r2SCAN+rVV10 predicts that La5SiTe4 (space group I4/m) has an intensity reflection coefficient at 450 nm of 26 %, an intensity reflection coefficient at 550 nm of 25 %, an intensity reflection coefficient at 633 nm of 24 % and an intensity reflection coefficient at 650 nm of 25 %. r2SCAN+rVV10 gives Ba8Sb5Cl (space group I-4) an electron occupation of the 3p subshell per chlorine atom of 5.8 and a DOS-weighted average of E − E_VBM over occupied Cl 3p states of -4.95 eV. r2SCAN+rVV10 predicts that K2AgCdCl5 (space group Cmc21) has a volume per atom of 25.5 Å3/atom. r2SCAN meta-GGA predicts that Zr4AgIn5 (space group P4/mmm) has an electronic density of states at the Fermi level N(E_F) of 0.53 per eV per atom. r2SCAN+rVV10 predicts that Ta2VTe6 (space group C2/m) has a Bader volume averaged over Ta sites of 15.6 Å3, a Bader volume averaged over V sites of 12.0 Å3 and a Bader volume averaged over Te sites of 34.8 Å3. r2SCAN meta-GGA gives Ir2HfAl (space group P4/mmm) a N_5d(E_F) of Ir in states/(eV·Ir atom) of 0.25, a N_5d(E_F) of Hf in states/(eV·Hf atom) of 0.49 and a N_3p(E_F) of Al in states/(eV·Al atom) of 0.12. r2SCAN meta-GGA predicts that MgNi2PdN (space group P4/mmm) has a N_3d(E_F) of Ni in states/(eV·Ni atom) of 0.88, a N_4d(E_F) of Pd in states/(eV·Pd atom) of 0.14 and a N_2p(E_F) of N in states/(eV·N atom) of 0.47. r2SCAN meta-GGA predicts that Ca2Rh5InP2 (space group P4/mbm) has a theoretical band gap of 0.00 eV.